First-principles data

fluorinated w-ZnO(10-10), 11.9 F nm⁻², surface Zn atom (bonded to 2 F and 3 O; 1.3 Å below the adsorbate-free surface's top heavy atom) beside reacted XeF2 (split into FXe (on O) and F (on Zn)), surface coverage 0.75 nm⁻² by r2SCAN+rVV10 (remark: the surface is metastable, as it has a lower form; other products may be lower) -> length of the Zn–F bond 1.96 angstrom, shortest Zn–O bond length 2.11 angstrom, distance from Zn to its farthest bonded O neighbor 2.25 angstrom